triclinic LaSnTaO6 in P-1, spin polarisation off
functional: r2SCAN+rVV10
formation energy from the elements: -3.01 eV per atom

monoclinic Mg3Sb2As4 in C2/m
functional: the learned potential PET-MAD, at its own relaxed structure and not DFT's
volume after relaxation with a machine learning potential: 27.25 Å^3/atom
E_f (MLIP energies, MLIP-relaxed geometries): -0.382 eV per atom
ML-potential decomposition energy (negative if stable, all structures relaxed with the same potential): 69 meV atom⁻¹